ordered Hf₀.₅Zr₀.₅O₂ (Pc, No. 7), Hᵢ–V_O complex, O site, 1 Hf + 2 Zr neighbours at a mean 2.11 Å, net moment 0 μB at charge +1 and 1 μB at charge 0; r²SCAN (remark: one charge is never the lowest (negative U); the host also self-traps holes; such values missed their lab check); emission width at 0 K (hole capture at charge 0) 0.51 eV
monoclinic zirconium oxide (P2₁/c, No. 14), Pd_Zr, total spin moment of 1 μB in the -1 charge state and 0 μB in the -2 charge state, with a metastable structure in the -2 charge state; DD-r²SCAN (remark: a lower electronic state was found; such values missed their lab check); emission width at 0 K (electron capture at charge -1) 0.55 eV